{"formula": "cubic ZrO2 (111) covered by TaC (100)", "xc": "r2SCAN+rVV10", "remark": "this method failed a lab check: work of separation", "interface separation energy [J/m2]": 1.40}
{"formula": "ZnSe (110) covered by Si (110)", "xc": "r2SCAN+rVV10", "interface separation energy [J/m2]": 1.82, "minimum atom–atom distance between film and substrate [Å]": 2.36, "interface dipole potential step ΔV [eV]": 0.34}